Simulation summary

cuprite Cu2O, bromine incorporated on the oxygen sublattice (BrO) / DD-RSH-CAM (remark: this charge state isn't settled) / distance from the Br atom to its nearest neighbour, Cu (charge +1) 2.31 Å / displacement of the Br atom from the lattice site (charge +1) 0.50 Å / distance from the Br atom to its nearest neighbour, Cu (charge 0) 2.35 Å / displacement of the Br atom from the lattice site (charge 0) 1.07 Å